| Formula | Space group | Functional | Remark | Result |
|---|---|---|---|---|
| Al2CaO4(010) slab | P2_1/m, monoclinic | the study of adsorption in HSE06+D4 (starting from r2SCAN's structures) | at this coverage | adsorption energy of H by HSE06+D4 1.676 eV |
| RbNdTe4 | P4/nbm | HSE06+D3 | 4f levels left out | calculated least direct gap 1.42 eV; calculated band gap with spin-orbit coupling 0.70 eV |